TiN (titanium nitride) (Fm-3m), ordered alloy formed by replacing 1 out of every 8 Ti atoms with Fe, neutral Ti7FeN8 cell of symmetry Fm-3m, in tension along [100], other stresses relaxed | RPBE (remark: not checked against measurements; earlier instabilities weren't tested; the pure host has one before its peak) | ideal tensile strength (ITS, first local maximum in true stress): 26.3 GPa | engineering tensile strain at peak stress: 15 % | change in ideal tensile strength relative to the pure host: -7.1 %
Cu (copper) (Fm-3m), ordered alloy formed by replacing 1 out of every 16 Cu atoms with Hf, charge-neutral Cu15Hf supercell (Im-3m) under uniaxial tensile stress along [110] | RPBE (remark: not checked against measurements; earlier instabilities weren't tested) | ideal tensile strength (ITS, first local maximum in true stress): 3.22 GPa | engineering tensile strain at peak stress: 6.2 % | change in ideal tensile strength relative to the pure host: -27.3 %
Ni3Si (Pm-3m), L12 structure, in tension along [100], other stresses relaxed | PBEsol (remark: the same calculation in r2SCAN missed its lab check; in r2SCAN an instability sets in before the peak) | ideal tensile strength (ITS, first local maximum in true stress): 43.2 GPa
GaN (gallium nitride) (P63mc), ordered alloy formed by replacing 1 out of every 8 Ga atoms with B, WZ structure, P3m1 Ga7BN8 cell, charge state q = 0, tension ∥ [0001], other σij = 0 | RPBE (remark: not checked against measurements; earlier instabilities weren't tested; the crystal gives way abruptly) | ideal tensile strength (ITS, first local maximum in true stress): 21.4 GPa | engineering tensile strain at peak stress: 8.1 %
Mo (Im-3m), ordered alloy with La on 1 of 16 Mo sites, neutral Mo15La cell of symmetry Pm-3m, in tension along [100], other stresses relaxed | RPBE (remark: not checked against measurements; earlier instabilities weren't tested) | ideal tensile strength (ITS, first local maximum in true stress): 20.1 GPa | engineering tensile strain at peak stress: 10 % | change in ideal tensile strength relative to the pure host: -26.6 %
MgF2 (magnesium fluoride) (P42/mnm), rutile structure, uniaxial tensile stress along [001] | RPBE (remark: the same calculation in r2SCAN missed its lab check; in r2SCAN an instability sets in before the peak) | ideal tensile strength (ITS, first local maximum in true stress): 17.7 GPa
Ni2Al3 (P-3m1), Ni2Al3-type (D5₁₃), [2-1-10] uniaxial-stress tension | PBEsol (remark: the same calculation in r2SCAN missed its lab check; in r2SCAN an instability sets in before the peak) | ideal tensile strength (ITS, first local maximum in true stress): 25.8 GPa
CdTe (F-43m), in tension along [210], other stresses relaxed | r2SCAN (remark: this method missed its lab check) | ideal tensile strength (ITS, first local maximum in true stress): 5.50 GPa | ideal strength normalized by Young's modulus: 0.171
Y2O3 (yttrium oxide) (Ia-3), C-type structure, uniaxial tensile stress along [110] | RPBE (remark: the same calculation in r2SCAN missed its lab check) | ideal tensile strength (ITS, first local maximum in true stress): 14.7 GPa